DFT results

Q: What does DFT (r2SCAN) give for S impurity in the Σ5 (001) twist GB of fcc Cu (1 solute atom per 0.64 nm²) (remark: not checked against measurements)?
A: The FS segregation energy with the solute staying at the site exposed by cleavage, substitutional site in bulk Cu as zero (negative = bound) is -2.28 eV.